Simulation summary

Task: estimate the HISS result for the (100) surface plane of Ti2PtNi2 (space group P4/mbm) (10.1 Å film).
Answer: work function 4.0 eV

Q: What does r²SCAN give for the (10-10) surface plane of Pd6Sb2P (space group P-62m) (12.0 Å film)?
A: The work function is 4.7 eV.